Q: What does LAK on r2SCAN geometries give for an O atom (bonded to 1 Ga and 2 Zn at 1.82 to 1.96 Å) in InGaZnO4 quenched into the amorphous state at 3 K ps⁻¹ (melt-quench model no. 1, without defects) (remark: such values missed their lab check; a learned potential made the glass)?
A: The C_Q (e²qQ/h) of ¹⁷O is -4.10 MHz.